Computed values

tetragonal CoPdPtFe in No. 119 / PBEsol+DMFT / maximum dynamically screened moment of a d shell in the paramagnetic state 2.719 μ_B / largest instantaneous d-electron local moment 2.900 μ_B
orthorhombic VNiO<sub>4</sub> in No. 74, +2.4% equibiaxial strain in (001) / HSE06 hybrid DFT / largest atomic spin magnetic moment 0.969 μ_B